Q: What does DFT (PBEsol) give for BaCdSr2Te4 (space group P2/m)?
A: The transverse wave speed c_T in a polycrystalline solid is 1.670 km/s and the Debye temperature (elastic) is 169.0 K.

Task: estimate the DFT (PBEsol) result for AgAl2Cu2Ir (space group Fmm2).
Answer: lowest zone-centre optic mode frequency (negative when imaginary) -56.06 1/cm

Q: What does MACE-MPA-0 (machine-learned potential) give for Cu2Nb (space group P6/mmm)?
A: The C44 is 35.48 GPa, the ν_VRH is 0.351, the polycrystalline longitudinal sound velocity is 5.474 km/s, the transverse wave speed c_T in a polycrystalline solid is 2.622 km/s and the Debye temperature (elastic) is 364.2 K.

Q: What does mBEEF give for Ti5Pd2 (space group I4/mmm)?
A: The electronic DOS in a window of about ±0.2 eV centered on the Fermi energy is 1.156 states/eV per atom.

Q: What does vdW-DF3-opt2 give for Ba2Br6Sr (space group P-62m)?
A: The C13 is 23.95 GPa, the C33 is 46.45 GPa, the C44 is 19.19 GPa, the ν_VRH is 0.301, the polycrystalline longitudinal sound velocity is 3.345 km/s and the transverse wave speed c_T in a polycrystalline solid is 1.786 km/s.

Q: What does mBEEF give for Ge2Ni3Pd (space group P4mm)?
A: The reflectance at 589 nm is 54.12 %, the RI at 589 nm is 3.069, the Im(ñ) at 589 nm is 3.194, the RI at 193 nm is 1.545 and the Im(ñ) at 193 nm is 1.954.

Task: estimate the HSE06 hybrid DFT result for a nanosheet of HfSe8Ti2Zr (uniaxial strain of +1% in the sheet plane, transverse to the shortest primitive vector).
Answer: computed min. direct gap 0.645 eV, E(ε) − E(0) 0.774 meV per atom and σ_2D (uniaxial, tensile positive) 0.708 N/m

Task: estimate the r²SCAN+D3(BJ) result for VSn3S8 (space group P3m1).
Answer: electronic DOS in a window of about ±0.4 eV centered on the Fermi energy 0.231 states/eV per atom, spin polarisation near the Fermi level 86.63 % and largest single-site spin moment (m_max) 1.399 μB

Q: What does HSE06 hybrid DFT give for SrSnO3 (space group Imma) (at 2.5 GPa)?
A: The computed bandgap is 3.68 eV.
Experiment gives SrSnO3 (perovskite, Pnma) at ambient pressure an optical gap of 4.06 eV.

Task: estimate the MN15 result for SnSi3 (space group P-4m2).
Answer: computed min. direct gap 1.826 eV

Task: estimate the r2SCAN meta-GGA result for PdPtRhZr (space group Pmmm).
Answer: transverse wave speed c_T in a polycrystalline solid 2.819 km/s and Debye temperature (elastic) 373.4 K

Q: What does BLYP give for Co7Zr (space group P-6m2)?
A: The total magnetic moment per atom is 1.02 μ_B/atom.